Computed values

At the r2SCAN+rVV10 level, Si(111) with one H on every top Si atom after H→I exchange of 0.9 per nm² (periodic surface cell, 1.15 nm² in area) (remark: from a provisional projection) shows an initial-state average ICOHP of the back bonds to Si left unbroken, for surface Si that gains 1 added I neighbours of -5.55 eV and a final-state average ICOHP of the unbroken back bonds to Si of surface Si atoms having 1 added I neighbors of -5.55 eV. At the r2SCAN+rVV10 level, structurally rearranged NH$_{2}$- and NH-functionalized amorphous Si$_{3}$N$_{4}$ that has adsorbed 5.2 HF molecules per square nanometer (periodic surface cell, 1.16 nm² in area) (remark: a rebuilt layer, which a real surface needn't reach; from a provisional projection; one patch of a glass that a learned potential made) shows an average N-Si back-bond ICOHP before surface modification (bonds that stay intact, surface N that receives 1 added H) of -7.94 eV and a final-state average ICOHP of the unbroken back bonds to Si of surface N atoms having 1 added H neighbours of -8.48 eV. At the r2SCAN+rVV10 level, structurally rearranged OH-functionalized amorphous SiO$_{2}$ that has adsorbed 4.1 HF molecules per square nanometer (periodic surface cell, 1.45 nm² in area) (remark: a rebuilt layer, which a real surface needn't reach; from a provisional projection; one patch of a glass that a learned potential made) shows an average O-Si back-bond ICOHP before surface modification (bonds that stay intact, surface O that receives 1 added H) of -8.81 eV and a final-state average ICOHP of the unbroken back bonds to Si of surface O atoms having 1 added H neighbours of -9.22 eV. According to r2SCAN+rVV10, initially bare Si0.5Ge0.5(100), with buckled dimers (p(2×2)), after adsorbing 1.6 HCl per nm² (1.23 nm² cell) (remark: from a provisional projection; one random arrangement of the alloy) has an average Ge-Si back-bond ICOHP before surface modification (bonds that stay intact, surface Ge that receives 1 added H) of -4.84 eV and a final-state average ICOHP of the unbroken back bonds to Si of surface Ge atoms having 1 added H neighbours of -5.20 eV.